Calculated properties

Q: What does r²SCAN give for Ti2Ta2C3 (C2/m)?
A: The E_form is -0.88 eV per atom.

Task: estimate the r²SCAN result for TbCr6Ge6 (Amm2).
Answer: bulk modulus B_0 83 GPa